First-principles data

With AM05, we obtain for Ta6RhSb [P-4m2, #115] a density of states within about 0.4 eV of the Fermi level of 0.763 states/eV per atom.
Calculations on Fe substituting for Co in CoAgCu6 [P4/mmm, #123] (1 in 4) with PBEsol yield a density of states within about 0.4 eV of the Fermi level of 0.690 states/eV per atom, a spin polarisation near the Fermi level of -55.37 %, a net spin moment of the cell of 5.937 μB and a largest spin moment on one atom of 2.712 μB.
Calculations on Ir4AgCu [Amm2, #38] with r2SCAN+SOC yield a density of states within about 0.4 eV of the Fermi level of 1.101 states/eV per atom.
With PBEsol, we obtain for V substituting for Mn in MnCoPd3Ni3 [P4mm] (1 in 4) a density of states within about 0.4 eV of the Fermi level of 1.211 states/eV per atom, a spin polarisation near the Fermi level of -44.58 %, a net spin moment of the cell of 26.89 μB and a largest spin moment on one atom of 3.445 μB.